Within GGA-PBE, a neutral Li vacancy (VLi) in Be2Li [Fd-3m, No. 227] (supercell of 48 atoms) is found to have a mean outward relaxation of the nearest neighbours around the defect of -0.004 Å and a maximum host-atom displacement of 0.034 Å.
A neutral Al vacancy (VAl) (next to 4 As) in Al2Ga2PAs3 [Pm, No. 6] (supercell of 32 atoms) was studied in GGA-PBEsol, where its mean outward relaxation of the nearest neighbours around the defect equals -0.230 Å and its maximum host-atom displacement equals 0.241 Å.
A neutral O vacancy in H2CdO2 [P-3m1] (under -1.6% of biaxial strain in the (0001) plane (on the ordered crystal's own axes), 45-atom cell) was studied in PBE+D3(BJ), where its mean outward relaxation of the nearest neighbours around the defect equals -1.223 Å and its maximum host-atom displacement equals 1.223 Å.
Within GGA-PBEsol, a neutral Cd vacancy in wurtzite CdO [P63mc] (36-atom cell) is found to have a mean outward relaxation of the nearest neighbours around the defect of 0.324 Å and a maximum host-atom displacement of 0.863 Å.
A neutral Ni-on-Ti antisite in NiTi2 [Fm-3m] (24-atom cell) was studied in GGA-PBEsol, where its mean outward relaxation of the nearest neighbours around the defect equals 0.109 Å and its maximum host-atom displacement equals 0.223 Å.
Within GGA-PBEsol, a neutral W vacancy in WMo2Si6 [C222] (36-atom cell) is found to have a mean outward relaxation of the nearest neighbours around the defect of -0.078 Å and a maximum host-atom displacement of 0.129 Å.
A neutral S vacancy (next to 2 Bi) in BiSb3S3Te3 [Cm] (30-atom cell) was studied in PBE+D3(BJ), where its mean outward relaxation of the nearest neighbours around the defect equals -0.135 Å and its maximum host-atom displacement equals 0.145 Å.
A neutral Ge-on-Se antisite defect (GeSe) in SnGe2SeTe2 [P3m1, No. 156] (supercell of 24 atoms) was studied in GGA-PBE, where its mean outward relaxation of the nearest neighbours around the defect equals -0.112 Å and its maximum host-atom displacement equals 0.121 Å.
A neutral Mo-on-Nb antisite defect (MoNb) in NbMo2S3Se3 [P3m1, No. 156] (supercell of 36 atoms) was studied in PBE+D3(BJ), where its mean outward relaxation of the nearest neighbours around the defect equals -0.034 Å and its maximum host-atom displacement equals 0.042 Å.
A neutral O vacancy (VO) (site 2 of 8) in SnGeSi6O16 [C2, No. 5] (supercell of 24 atoms) was studied in r²SCAN, where its mean outward relaxation of the nearest neighbours around the defect equals -0.346 Å and its maximum host-atom displacement equals 0.981 Å.
Within r2SCAN+D3(BJ), a neutral Se-on-Mo antisite defect (SeMo) (site 2 of 3) in ordered MoS0.5Se1.5 [P-6m2, No. 187] (supercell of 36 atoms) is found to have a mean outward relaxation of the nearest neighbours around the defect of 0.198 Å and a maximum host-atom displacement of 0.258 Å.
A neutral Sn vacancy in SnPt2Te6 [P-3m1] (36-atom cell) was studied in GGA-PBE, where its mean outward relaxation of the nearest neighbours around the defect equals -0.159 Å and its maximum host-atom displacement equals 0.237 Å.
A neutral Si-on-C antisite (site 1 of 3) in C3Si3N8 [Pm] (42-atom cell) was studied in GGA-PBEsol, where its mean outward relaxation of the nearest neighbours around the defect equals 0.189 Å and its maximum host-atom displacement equals 0.205 Å.
Within GGA-PBEsol, a neutral single vacancy (VSe) in t-elemental selenium (supercell of 27 atoms) is found to have a mean outward relaxation of the nearest neighbours around the defect of -0.210 Å and a maximum host-atom displacement of 0.253 Å.
Within GGA-PBEsol, a neutral I vacancy (VI) in NaCl-type sodium iodide (supercell of 32 atoms) is found to have a mean outward relaxation of the nearest neighbours around the defect of -0.071 Å and a maximum host-atom displacement of 0.071 Å.
A neutral Si vacancy (VSi) in diplatinum silicide [I4/mmm, No. 139] (supercell of 24 atoms) was studied in GGA-PBEsol, where its mean outward relaxation of the nearest neighbours around the defect equals -0.043 Å and its maximum host-atom displacement equals 0.043 Å.
A neutral Hg vacancy in HgCdSeTe [R3m] (28-atom cell) was studied in GGA-PBE, where its mean outward relaxation of the nearest neighbours around the defect equals -0.124 Å and its maximum host-atom displacement equals 0.268 Å.
A neutral Ag-on-Cu antisite defect (AgCu) in AgCuNiAl [F-43m, No. 216] (supercell of 32 atoms) was studied in GGA-PBE, where its mean outward relaxation of the nearest neighbours around the defect equals 0.077 Å and its maximum host-atom displacement equals 0.077 Å.
A neutral Mn vacancy (VMn) (site 1 of 2) in trimanganese tetroxide [I4_1/amd, No. 141] (supercell of 28 atoms) was studied in GGA-PBE (remark: not the ground state), where its mean outward relaxation of the nearest neighbours around the defect equals 0.240 Å and its maximum host-atom displacement equals 0.457 Å.
Within DFT-LDA, a neutral N vacancy (VN) in titanium mononitride (supercell of 54 atoms) is found to have a mean outward relaxation of the nearest neighbours around the defect of 0.085 Å and a maximum host-atom displacement of 0.085 Å.
A neutral In vacancy (VIn) in Sc2InAlN4 [Pmm2, No. 25] (supercell of 32 atoms) was studied in r²SCAN, where its mean outward relaxation of the nearest neighbours around the defect equals 0.042 Å and its maximum host-atom displacement equals 0.079 Å.
A neutral Cd-on-Mn antisite defect (CdMn) in CdMnO2 [C2/m, No. 12] (supercell of 32 atoms) was studied in GGA-PBE, where its mean outward relaxation of the nearest neighbours around the defect equals 0.121 Å and its maximum host-atom displacement equals 0.141 Å.
A neutral Ru-on-B antisite defect (RuB) (6-fold site) in Ru2B3 [P6_3/mmc, No. 194] (supercell of 40 atoms) was studied in r²SCAN, where its mean outward relaxation of the nearest neighbours around the defect equals 0.178 Å and its maximum host-atom displacement equals 0.179 Å.
A neutral As vacancy (VAs) in InAl2PAs2 [Cm, No. 8] (supercell of 30 atoms) was studied in GGA-PBE, where its mean outward relaxation of the nearest neighbours around the defect equals -0.167 Å and its maximum host-atom displacement equals 0.479 Å.